Simulation summary

1. TaTiC₂ [Pmmn]: PBEsol+DMFT largest lasting moment of a d shell in the paramagnet 0.058 μB, largest instantaneous moment of a d shell 1.503 μB, mass enhancement of the quasiparticles 1.039
2. Ba₂MnO₃ [Immm], with the lattice vectors of Sr₂MnO₃: PBEsol+DMFT largest lasting moment of a d shell in the paramagnet 3.976 μB, largest instantaneous moment of a d shell 4.095 μB
3. Ru₂GeGa [P4/mmm]: PBEsol+DMFT largest lasting moment of a d shell in the paramagnet 0.055 μB, largest instantaneous moment of a d shell 1.440 μB, mass enhancement of the quasiparticles 1.150
4. Pt₃Pd [I4/mmm]: PBEsol+DMFT largest lasting moment of a d shell in the paramagnet 0.081 μB, largest instantaneous moment of a d shell 0.788 μB, mass enhancement of the quasiparticles 1.028